Calculated properties

Q: What does PBEsol give for RbLi2CrO4 (space group I-42m) (spins alternating (101) planes)?
A: The V/N is 13.0 Å^3/atom.

Task: estimate the r2SCAN+rVV10 result for Mg5Ir6Al (space group Immm).
Answer: V/N 14.3 Å^3/atom

Q: What does SOGGA11 give for FeCo4Ga3 (space group P4/mmm)?
A: The V/N is 12.5 Å^3/atom.

Task: estimate the r²SCAN result for Ag3TlGa2Se6 (space group C2/m).
Answer: V/N 21.4 Å^3/atom

Q: What does MACE-MPA-0+D3(BJ) (machine-learned potential) give for Li3ReO4 (space group Imm2)?
A: The V/N is 11.9 Å^3/atom.

Q: What does PBEsol give for SrAgAl3Ga3 (space group P4mm)?
A: The V/N is 20.0 Å^3/atom.

Q: What does SOGGA give for YHfIr2 (space group P4/mmm)?
A: The V/N is 18.0 Å^3/atom.

Q: What does PBEsol give for NaCdI3 (space group R-3) (-2% biaxial strain in the (0001) plane)?
A: The V/N is 35.0 Å^3/atom.